Formula & Functional & Remark & Segregation energy from the Ru lattice interior, most stable bulk site as reference (negative = stable segregation) [eV] \\
\hline
S diffusion along the symmetric tilt grain boundary of hcp Ru with boundary plane (202̄1) and tilt axis [12̄10] & RPBE & the same calculation in r2SCAN missed its lab check & -1.43 \\